| Compound | Symmetry | Case | Functional | Remark | Result | expt. |
|---|---|---|---|---|---|---|
| MgZnO2 | P4/nmm | Cu substituting for Zn, 1 in 8 | RS-DDH | doubtful | calculated widest gap near the Fermi level 4.121 eV | Mg0.5Zn0.5O (alloy): band gap 4.5 eV (film) |
| InBiO4 | No. 13 | Zn_In center, 1 of 4 replaced | DFT (r2SCAN) | - | lattice constant a 4.846 Å; lattice constant b 5.942 Å; lattice constant c 5.383 Å; mean distance from the doped site to its 6 nearest neighbours 2.094 Å; change in volume per atom -1.073 % | - |
| TaWMo2Se8 | No. 44 | - | DFT (LDA) | - | density of states within about 0.4 eV of the Fermi level 0.279 states/eV per atom | - |
| AgIn5 | No. 65 | - | DFT-PBEsol | - | lowest optical phonon at the zone centre (negative if imaginary) 32.87 cm⁻¹ | - |
| MgZn3S4 | Cm | (010) surface, 7.7 Å film | PET-OMAD-S (machine-learned potential) | - | surface energy 0.46 J/m² | - |
| Hf6ZnSn2 | No. 189 | - | optB86b-vdW | doubtful: it includes the strain energy of another functional's geometry | formation energy -0.29 eV per atom | - |
| HfCuAl2 | P4/mmm | Zr substituting for Hf, 1 in 8 | HISS | - | density of states within about 0.4 eV of the Fermi level 0.267 states/eV per atom | - |
| Fr2ScAgCl6 | I4/mmm | O substituting for Cl, 1 in 18 | DFT-PBEsol | - | net spin moment of the cell 1 μB; largest spin moment on one atom 0.157 μB | - |
| HfAgCuIn | No. 216 | (110) surface plane, d_slab = 11.5 Å | DFT-PBEsol | - | surface energy 1.42 J/m² | - |
| TaPd8 | No. 139 | (100) surface plane, d_slab = 8.2 Å | BLYP | - | density of states within about 0.2 eV of the Fermi level 0.971 states/eV per atom | - |
| Ni3CuAl2 | No. 65 | (100) surface plane, d_slab = 6.9 Å | DFT-PBEsol | - | surface energy 2.33 J/m² | - |
| Mg2HfO4 | No. 227 | N_O center, 3.12% N doping | DFT (r2SCAN) | - | calculated widest gap near the Fermi level 3.828 eV; calculated gap between filled and empty levels 0.000 eV | - |